Simulation summary

Crystal & Case & Functional & Remark & Initial-state part of the N 1s shift (relative to N bonded to 2 C and Hf in gaseous Hf(NEt2)4, after adding the adsorbate-free surface's work function) [eV] \\
\hline
H/Ru(0001) (1 ML, fcc hollow) & N atom (in C16H41HfN4, which has no bond to the surface; bonded to H, 2 C and Hf) of reacted Hf(NEt2)4 (turned into C16H41HfN4 (with H from the slab, with no bond to the surface)), 0.63 nm⁻² coverage & r²SCAN ΔSCF on r²SCAN+rVV10 geometries & not checked against measurements; other products may be lower & 4.22 \\